DFT results

Within LDA, BaTaO3 in Pm-3m, #221 ((111) in-plane biaxial strain of -2%) is found to have a density of states within about 0.2 eV of the Fermi level of 0.213 states/eV per atom, an energy relative to the unstrained cell of 10.90 meV/atom and a mean in-plane stress, positive in tension of -6.453 GPa. NbWSi4 in C2/m (-1.5% uniaxial strain along [010]) was studied in rev-vdW-DF2, where its density of states within about 0.2 eV of the Fermi level equals 0.271 states/eV per atom. Within LDA, As (arsenic) in Cmce, #64 is found to have a density of states within about 0.2 eV of the Fermi level of 0.086 states/eV per atom, a shear modulus (Hill average) of 18.85 GPa, a Young's modulus (Hill average) of 49.40 GPa and a Poisson's ratio (Hill average) of 0.310. Experiment gives As (R-3m) a Young's modulus of 75.8 GPa. Within PBEsol, Co3PtSi4 in R3, #146 is found to have a density of states within about 0.2 eV of the Fermi level of 0.427 states/eV per atom.